Computed values

r²SCAN run on Nb5Te4 [I4/m, tetragonal], (110) slab, 21.8 Å thick layer finished: DOS within ~0.2 eV of EF = 0.555 states/eV per atom
DD-r²SCANH run on Cl5Cs2In [I4mm, tetragonal], neutral cesium vacancy, 32 atoms per supercell finished: calculated widest DOS gap near the Fermi level EF = 5.521 eV, total magnetic moment per cell = 1 Bohr magnetons, maximum site-projected spin moment = 0.116 Bohr magnetons
r²SCAN run on MgSe4SiTl2 [I-42m, tetragonal] finished: hole conductivity effective mass (directional harmonic mean) = 0.624 m0, modulus of rigidity (Hill average) = 12.03 GPa, polycrystalline Young's modulus (Hill) = 31.80 GPa, C11 = 45.77 GPa, C12 = 18.72 GPa, C13 = 16.17 GPa
r²SCAN run on Cu3Pd [P6_3/mmc, hexagonal], neutral nitrogen interstitial, 24 atoms per supercell finished: DOS within ~0.4 eV of EF = 0.318 states/eV per atom
r²SCAN run on B2Cd5O14P2Zn [P1, triclinic] finished: mean separation ⟨d⟩ between cadmium and its 4 closest neighbors = 2.257 Å
HSE06 run on HgSSe2Zn2 [Imm2, orthorhombic], iodine replacing selenium (next to 2 Hg and 2 Zn), site fraction 1/10 finished: calculated widest DOS gap near the Fermi level EF = 1.325 eV, calculated HOMO-LUMO gap = 0.000 eV
HSE06 run on Ru3ScSn2 [P-3m1, trigonal], (10-10) slab, 7.8 Å thick layer finished: work function Φ = 3.9 eV
r²SCANh run on ordered InP0.125As0.875 [Cm, monoclinic], iron replacing indium (site 5 of 8), site fraction 1/16 finished: calculated widest DOS gap near the Fermi level EF = 0.643 eV, calculated HOMO-LUMO gap = 0.643 eV, total magnetic moment per cell = 5 Bohr magnetons, maximum site-projected spin moment = 3.798 Bohr magnetons
PBEsol run on Al2GaPt4Y [R-3m, rhombohedral] finished: DOS within ~0.4 eV of EF = 0.259 states/eV per atom
optB88-vdW run on BTi2 [C2/m, monoclinic] (remark: doubtful: it includes the strain energy of another functional's geometry) finished: formation energy from the elements = -0.5 eV atom⁻¹
MACE-MPA-0 (machine-learned potential) run on CrMnNi4 [Amm2] finished: θD from elastic constants = 433.7 K
PBEsol run on Nb2V2W3 [Cm, monoclinic] finished: crystal density = 12.95 g cm⁻³, average nearest-neighbor distance ⟨dNN⟩ = 2.689 Å, mean separation ⟨d⟩ between vanadium and its 8 closest neighbors = 2.718 Å, mean separation ⟨d⟩ between niobium and its 8 closest neighbors = 2.719 Å
HSE06+BSE run on AlLiP2S6 [C2/c, monoclinic], sheet, 1L nanosheet finished: EB of the lowest-lying direct exciton = 1.310 eV, optical gap (lowest bright exciton) = 3.072 eV
LDA run on ClK2N2 [C2/m, monoclinic] (remark: doubtful: it includes the strain energy of another functional's geometry) finished: formation energy from the elements = -1.0 eV atom⁻¹
optB88-vdW run on IrZnZr2 [P2_1/m, monoclinic], (010) slab, 6.5 Å thick layer (remark: doubtful: it includes the strain energy of another functional's geometry) finished: surface energy σ = 2.1 J/m²
BEEF-vdW run on Ga4PtSr2Zn3 [C222, orthorhombic], gold replacing zinc (5-fold site), site fraction 1/9 (remark: doubtful: it includes the strain energy of another functional's geometry) finished: substitutional energy = -0.6 eV
r²SCAN run on AgSbSn2 [R-3m, rhombohedral], (11-20) slab, 8.4 Å thick layer finished: calculated bandgap = 0.0 eV
PBEsol run on InSiTe3, sheet finished: EA = 4.4 eV
HSE06 run on Cu3KNa2P2 [R-3m, rhombohedral], neutral hydrogen interstitial, 32-atom simulation cell, with respect to the elemental phases (remark: doubtful: it includes the strain energy of another functional's geometry) finished: formation enthalpy = 1.2 eV
r²SCAN run on CdK6Te4 [P6_3mc, hexagonal], neutral cadmium vacancy, 44 atoms per supercell finished: average outward breathing displacement of the defect's nearest neighbours = -0.039 Å, maximum change in position of a host atom = 0.121 Å
PBEsol run on Cu4Ge2SeS5 [P1] finished: formation energy from the elements = -0.3 eV atom⁻¹
r²SCAN run on Ni3PdSe6 [R3, rhombohedral], neutral interstitial palladium, 30 atoms per supercell finished: maximum change in position of a host atom = 0.201 Å
HSE06 run on Ir3RuSi2 [Pmc2_1, orthorhombic], platinum replacing iridium (next to 6 Ir, 2 Ru and 5 Si), site fraction 1/12 finished: DOS within ~0.4 eV of EF = 0.272 states/eV per atom
PBEsol run on SeSnTe [C2/m, monoclinic], (110) slab, 7.6 Å thick layer finished: DOS within ~0.2 eV of EF = 0.466 states/eV per atom
PBEsol run on As4B5Ga3N4 [Cm, monoclinic], neutral nitrogen vacancy (site 1 of 4), 32 atoms per supercell finished: DOS within ~0.4 eV of EF = 0.112 states/eV per atom
PBEsol run on Fe3Ga2 [R-3m, rhombohedral] finished: bulk modulus B0 = 143 GPa
HLE17 run on KCO2H [Cmcm, orthorhombic], (100) slab, 5.8 Å thick layer finished: ionisation energy = 8.8 eV
HSE06 run on Ga2La2Sn [P4/mbm, tetragonal], neutral tin vacancy, 30 atoms per supercell finished: DOS within ~0.4 eV of EF = 0.519 states/eV per atom
r²SCAN run on CoGe4Mo [Pmc2_1, orthorhombic], neutral interstitial molybdenum, 24-atom simulation cell, with respect to the elemental phases finished: formation enthalpy = 3.2 eV
PBEsol run on WTi3O8 [Immm], (010) surface, 9.8 Å film finished: DOS within ~0.2 eV of EF = 0.396 states/eV per atom, electron spin polarization in an energy window around EF = 17.38 %, maximum site-projected spin moment = 0.510 Bohr magnetons
MACE-MPA-0 (machine-learned potential) run on Sr4Ir2O9 [P-3m1] finished: mean atomic volume = 15 Å3/atom
PBEsol run on AgCuHf2 [P4mm, tetragonal] finished: formation energy from the elements = -0.1 eV atom⁻¹